Computed values

crystal & symmetry & theory & surface formation energy [J/m²] \\
\hline
RaAuSb (11-20) surface & P6$_{3}$/mmc, hexagonal & r2SCAN+rVV10 & 0.75 \\